Simulation summary

InGa3PSb3 (P3m1)
functional: GAM
softest optical mode frequency at q = 0 (negative if unstable): 33.52 cm^-1

CsCo<sub>2</sub>P<sub>2</sub> (I4/mmm), -1.6% uniaxial strain parallel to [001]
functional: r²SCAN
softest optical mode frequency at q = 0 (negative if unstable): 76.91 cm^-1

rubidium tellurite (P321), (0001) biaxial strain, ε = +1.5%
functional: HSE
softest optical mode frequency at q = 0 (negative if unstable): 51.53 cm^-1

BaLaCuSe<sub>3</sub> (Cmcm), at the lattice parameters of BaYCuSe<sub>3</sub>
functional: HSE
softest optical mode frequency at q = 0 (negative if unstable): 43.02 cm^-1

Mo2PtCu (Pmm2)
functional: r²SCAN
softest optical mode frequency at q = 0 (negative if unstable): 83.38 cm^-1

Mg2PbSiAs4 (I-4)
functional: PET-OMat-S (machine-learned potential)
softest optical mode frequency at q = 0 (negative if unstable): 59.67 cm^-1

Cs3RbNa2As2 (P3m1)
functional: r²SCAN
softest optical mode frequency at q = 0 (negative if unstable): 35.77 cm^-1

RhNiCuGa (F-43m)
functional: HSE
softest optical mode frequency at q = 0 (negative if unstable): 189.3 cm^-1

FeCd<sub>2</sub>Ag (P4/mmm)
functional: GGA-PBEsol
softest optical mode frequency at q = 0 (negative if unstable): 80.51 cm^-1

GaAl2BP4 (Pmm2)
functional: GGA-PBEsol
softest optical mode frequency at q = 0 (negative if unstable): 96.60 cm^-1
average lattice thermal conductivity at 300 K: 32.34 W m-1 K-1
lattice thermal conductivity (κ<sub>xx</sub> + κ<sub>yy</sub> + κ<sub>zz</sub>)/3 at 300 K with one isotope per element: 33.04 W m-1 K-1

GaBr<sub>2</sub>I (P-1), under 2 GPa
functional: DFT-LDA
softest optical mode frequency at q = 0 (negative if unstable): 36.84 cm^-1

NaZnP (P6<sub>3</sub>/mmc)
functional: HSE
softest optical mode frequency at q = 0 (negative if unstable): 63.12 cm^-1

CuSc<sub>2</sub>O (R3m), (0001) biaxial strain, ε = -1.5%
functional: SevenNet-0 (machine-learned potential)
softest optical mode frequency at q = 0 (negative if unstable): 121.0 cm^-1

Li<sub>2</sub>MgBr<sub>4</sub> (Cmmm), strained +2.25% in shear between [100] and [001]
functional: r²SCAN
softest optical mode frequency at q = 0 (negative if unstable): 66.87 cm^-1

SC16 gallium arsenide, +2% uniaxial strain parallel to [001]
functional: r²SCAN
softest optical mode frequency at q = 0 (negative if unstable): 71.02 cm^-1

Sc2GaAl2N5 (R3m)
functional: r²SCAN
softest optical mode frequency at q = 0 (negative if unstable): 114.3 cm^-1
mean high-frequency relative permittivity: 7.282
directionally averaged long-wavelength refractive index: 2.698

SrMn<sub>2</sub>Bi<sub>2</sub> (P-3m1), at the lattice parameters of CaMn<sub>2</sub>Bi<sub>2</sub>
functional: HISS
softest optical mode frequency at q = 0 (negative if unstable): 53.96 cm^-1

Mg2TiO4 (P-3m1)
functional: rigid-ion Morse (force field)
softest optical mode frequency at q = 0 (negative if unstable): -62.80 cm^-1

Sr<sub>4</sub>CdHgP<sub>2</sub>As<sub>2</sub> (Pm)
functional: r²SCAN
softest optical mode frequency at q = 0 (negative if unstable): 22.10 cm^-1

VRh<sub>3</sub> (Pm-3m), +1.2% uniaxial strain parallel to [001]
functional: PET-MAD-S 1.6 (machine-learned potential)
softest optical mode frequency at q = 0 (negative if unstable): 137.2 cm^-1

Co<sub>3</sub>Ge (Pm-3m)
functional: DFT-LDA
remark: doubtful
softest optical mode frequency at q = 0 (negative if unstable): 177.5 cm^-1

YGa (Cmcm), on the lattice of YSi
functional: GGA-PBEsol
softest optical mode frequency at q = 0 (negative if unstable): 99.98 cm^-1

K<sub>2</sub>SnCd<sub>2</sub>Te<sub>4</sub> (C2/m)
functional: PET-OMat-S (machine-learned potential)
softest optical mode frequency at q = 0 (negative if unstable): 28.26 cm^-1

LiVF6 (C2/m), -2.4% uniaxial strain along [001]
functional: r²SCAN
softest optical mode frequency at q = 0 (negative if unstable): -41.20 cm^-1
mean high-frequency relative permittivity: 2.463
directionally averaged long-wavelength refractive index: 1.569